Calculated properties

Within LAK, WIrNi4 (F-43m, cubic) (ε_biax = -1% in the (001) plane) is found to have a theoretical band gap of 0.00 eV.

Within r2SCAN meta-GGA, cadmium metastannate (CdSnO3) (R-3c, rhombohedral) (ε_biax = +1% in the (0001) plane) is found to have a median optical transition energy of 8.400 eV, a strain-induced change in total energy of 2.661 meV atom⁻¹ and a mean in-plane normal stress in the tension-positive convention of 3.642 GPa.

Within DFT (PBEsol), ordered Sr2Zn0.5Cd0.5Si2OS6 (P-4, tetragonal) (uniaxial strain ∥ [100]: +2%) is found to have a conduction-band effective mass of 0.34 mₑ.

Within PET-OMAD-S+D3(BJ) (machine-learned potential), CsCdCl2Br (P4/mmm, tetragonal) is found to have an elastic modulus C44 of 11.20 GPa, a VRH Poisson's ratio of 0.301, a longitudinal acoustic velocity (polycrystalline average) of 3.556 km/s, an isotropic aggregate V_S of 1.897 km/s and a Debye temperature from elastic constants of 206.0 K.

Within PET-OMat-S (machine-learned potential), Nb2W4C3N3 (P3m1, trigonal) is found to have a formation energy of -0.40 eV per atom.

Within SevenNet-0 (machine-learned potential), MgYNO (Pca21) is found to have a formation energy of -2.11 eV per atom.

CrIr7 (Fm-3m, cubic) was studied in DFT (PBEsol), where its magnetic moment equals 0.17 μ_B/atom.

ReNi4 (I4/m, tetragonal) was studied in rMS-RPBEl, where its mean atomic volume equals 11.2 Å³ per atom.

CrRh2Pb (I4/mmm) was studied in PBEsol+SOC, where its electronic density of states near the Fermi level (within about 0.4 eV) equals 0.660 states/eV per atom, its highest spin magnetic moment among all atomic sites equals 2.968 μB and its maximum absolute local orbital moment equals 0.001 μB.

FePt4Zn (P4/mmm, tetragonal) (ε_biax = -1.5% in the (001) plane) was studied in PET-OMat-S (machine-learned potential), where its strain-induced change in total energy equals 5.066 meV atom⁻¹ and its mean in-plane normal stress in the tension-positive convention equals -3.811 GPa.

Within SevenNet-0 (machine-learned potential), HgZnSTe (R3m) is found to have a formation energy of -0.36 eV per atom.

Within HLE17, rhombohedral bismuth(III) telluride (uniaxial strain ∥ [0001]: +1.6%) is found to have a theoretical lowest direct bandgap of 0.912 eV. As measured, unstrained Bi2Te3 (R-3m) has a smallest direct gap of 0.18 eV.